Computed values

Crystal & Symmetry & System & Method & Distance of the Ca atom from the lattice site, charge -1 [Å] \\
\hline
B-Nb2O5 & C2/c & Ca on Nb's site & r2SCAN & 0.05 \\